We ran r2SCAN on TlNaSiO4 (Pnma, orthorhombic) and found that its effective mass of holes in the b direction is 2.6 mₑ, its effective mass of holes in the a direction is 2.8 mₑ and its hole effective mass along the c axis is 5.4 mₑ.
We ran r2SCAN+rVV10 on TaTl2SCl5 (I4mm, tetragonal) and found that its hole effective mass in the ab plane is 0.86 mₑ and its hole effective mass along the c axis is 2.9 mₑ.
We ran r2SCAN+U on Rb2LiTiF6 (Immm) and found that its hole effective mass along the c axis is 15 mₑ, its effective mass of holes in the a direction is 29 mₑ and its effective mass of holes in the b direction is 34 mₑ.
When TlAsO4 (Cmcm, orthorhombic) is calculated with r2SCAN, the effective mass of holes in the a direction is 1.6 mₑ, the hole effective mass along the c axis is 2.2 mₑ and the effective mass of holes in the b direction is 2.7 mₑ.
We ran r2SCAN+rVV10 on LiBrF6 (C2/m) and found that its effective mass of holes in a direction inclined at 17° to [101] is 2.6 mₑ, its effective mass of holes in a direction inclined at 17° to [10−1] is 5.1 mₑ and its effective mass of holes in the b direction is 9.8 mₑ.
We ran r2SCAN on monoclinic RbH2PO4 (P2_1/m, monoclinic) and found that its effective mass of holes in the b direction is 2.5 mₑ, its hole effective mass at 14° from the a axis is 9.6 mₑ and its hole eff. mass (14° from ab-plane normal) is 17 mₑ.
When PuCe4S10 (I4/m, tetragonal) is calculated with r2SCAN, the hole effective mass in the ab plane is 11 mₑ and the hole effective mass along the c axis is 0.40 mₑ.
When Cs2GeOSeS (C2/m, monoclinic) is calculated with r2SCAN+rVV10, the effective mass of holes in the b direction is 0.68 mₑ, the m* of holes at 13° from the c-axis is 3.5 mₑ and the hole effective mass mh* at 13° from the (100) normal is 9.0 mₑ.
When WCuO4 (P-1, triclinic) is calculated with r2SCAN, the effective mass of holes at 20° to the ac-plane normal is 2.4 mₑ, the hole eff. mass (34° from ab-plane normal) is 6.5 mₑ and the hole effective mass mh* at 36° from the (100) normal is 24 mₑ.
When CuLaSrTe2S (Cmcm, orthorhombic) is calculated with r2SCAN+rVV10, the effective mass of holes in the a direction is 0.52 mₑ, the effective mass of holes in the b direction is 0.86 mₑ and the hole effective mass along the c axis is 2.8 mₑ.
When TlK2BO3 (Pmmn, orthorhombic) is calculated with r2SCAN, the effective mass of holes in the a direction is 0.54 mₑ, the effective mass of holes in the b direction is 8.9 mₑ and the hole effective mass along the c axis is 9.0 mₑ.
When SnCa2SrTe4 (P2/m, monoclinic) is calculated with r2SCAN+rVV10, the effective mass of holes in a direction inclined at 14° to [101] is 0.55 mₑ, the effective mass of holes in the b direction is 1.8 mₑ and the effective mass of holes in a direction inclined at 15° to [10−1] is 5.8 mₑ.
We ran r2SCAN+U on VTaInO6 (C2/c, monoclinic) and found that its effective mass of holes in the b direction is 7.0 mₑ, its effective mass of holes in a direction inclined at 12° to [10−1] is 12 mₑ and its effective mass of holes in a direction inclined at 21° to [101] is 22 mₑ.
When Nb2SiTe4 (P-1) is calculated with r2SCAN+rVV10, the m* of holes at 3° from the c-axis is 0.56 mₑ, the hole effective mass mh* at 10° from the (100) normal is 1.1 mₑ and the hole effective mass at 15° from the b axis is 1.5 mₑ.
We ran r2SCAN on V3Th2KO12 (C2/c, monoclinic) and found that its effective mass of holes in the b direction is 3.5 mₑ, its m* of holes at 3° from the c-axis is 4.3 mₑ and its hole effective mass mh* at 3° from the (100) normal is 11 mₑ.
We ran r2SCAN+rVV10 on C19H18ClNO (P-1, triclinic) and found that its effective mass of holes in a direction inclined at 9° to [110] is 4.1 mₑ and its hole effective mass at 17° from the a axis is 12 mₑ.
When PuFr3F7 (Cm, monoclinic) is calculated with r2SCAN, the effective mass of holes in the a direction is 11 mₑ.
When K4AuI3 (Cmmm) is calculated with r2SCAN+rVV10, the hole effective mass along the c axis is 1.8 mₑ, the effective mass of holes in the b direction is 7.4 mₑ and the effective mass of holes in the a direction is 12 mₑ.
When Cd3In2Br8 (C2/m) is calculated with r2SCAN+rVV10, the hole effective mass at 2° from the a axis is 0.65 mₑ, the effective mass of holes in the b direction is 1.9 mₑ and the hole eff. mass (2° from ab-plane normal) is 2.8 mₑ.
When YTeBr (Pmmn, orthorhombic) is calculated with r2SCAN+rVV10, the effective mass of holes in the a direction is 0.25 mₑ, the effective mass of holes in the b direction is 0.58 mₑ and the hole effective mass along the c axis is 16 mₑ.
When Rb10O3Br4 (I4/mmm, tetragonal) is calculated with r2SCAN+rVV10, the hole effective mass in the ab plane is 1.1 mₑ.
We ran r2SCAN+U on RaSrMn2O6 (P63/mmc) and found that its hole effective mass in the ab plane is 5.0 mₑ and its hole effective mass along the c axis is 3.3 mₑ.
When RhEuF6 (P-1, triclinic) is calculated with r2SCAN, the m* of holes at 2° from the c-axis is 3.1 mₑ, the effective mass of holes in a direction inclined at 6° to [1−10] is 5.5 mₑ and the effective mass of holes in a direction inclined at 13° to [11−1] is 12 mₑ.
When Ru2ZnBa6O12 (C2/m, monoclinic) is calculated with r2SCAN, the effective mass of holes in the b direction is 3.2 mₑ, the hole effective mass at 6° from the a axis is 5.3 mₑ and the hole eff. mass (6° from ab-plane normal) is 19 mₑ.